Calculated properties

HSE06@PBE gives ordered Hf0.75Zr0.25S2 (Pmm2) a calculated bandgap of 1.67 eV. PET-OMAD-S+D3(BJ) (machine-learned potential) predicts that AsGaIn2N2 (Imm2) has a volume of 17.0 A^3/atom. PBE predicts that CdSc2S4 (I-4) has a formation energy per atom of -1.34 eV atom⁻¹. HSE06 gives HfSSe3Ta (P3m1) a calculated bandgap of 0.00 eV. PBE gives GaY2H9 (P-3m1) a calculated bandgap of 2.09 eV. revTPSS predicts that Sb2Se3 (antimony selenide) (Pnma) (biaxially strained by +2% in the (100) plane) (remark: doubtful) has a conduction-band effective mass of 0.29 m_e. Experimentally, unstrained Sb2Se3 (Pnma) has an electron mass of 2.2 m_e. LDA gives γ-lithium phosphate (remark: doubtful) a directionally averaged hole effective mass (harmonic mean) of 4.015 m_e. PBEsol predicts that a 2D sheet of HfS3Se3W2 (under an in-plane biaxial strain of +0.5%) has an energy difference ΔE with respect to the unstrained lattice of 0.695 meV per atom and a mean in-plane 2D stress (positive = tensile) of 0.695 N/m. PBEsol predicts that As5Ga3In3N (Pm) (+0.8% [001] uniaxial strain) has a lattice parameter along the a axis of 6.979 Å, a cell length b of 4.015 Å, a c of 9.875 Å, a density of 5.654 g cm⁻³, an average nearest-neighbor distance of 2.335 Å and a distance from nitrogen to the closest atom in its first coordination shell of 1.963 Å. PBE+U predicts that Sr4CaMn5O15 (P2/m) has a net magnetic moment μ of 0.15 μB/atom. SCAN gives Ga2S3 (gallium(III) sulfide) (Imm2) a calculated smallest direct gap of 2.030 eV. Measurements on Ga2S3 (Cc) find a band gap of 3.2 eV. PBE+U predicts that BiMn2O10Sr5 (I4/mmm) has a formation energy per atom of -2.61 eV atom⁻¹.